Calculated properties

[r²SCAN] monoclinic Ca₆Sc₁₅Th₂HfO₃₂ (Pm, monoclinic): formation energy = -3.60 eV/atom
[r²SCAN] orthorhombic CdGeAs₂ (Pna2₁, orthorhombic): formation energy = -0.14 eV/atom [experiment: CdGeAs2 (I-42d): formation enthalpy -64.8 kJ/mol, or -0.168 eV/atom]